Computed values

ZrO$_{2}$ in the tetragonal P42/nmc phase with 3.12% indium and 3.12% tantalum substitution on the cation sublattice, fully relaxed, single Zr$_{30}$InTaO$_{64}$ SQS by r2SCAN+rVV10 -> effective CN of In 6.0, mean In bond length 2.180 angstrom, effective CN of Zr 6.6, mean Zr bond length 2.153 angstrom, effective CN of Ta 4.6, mean Ta bond length 1.948 angstrom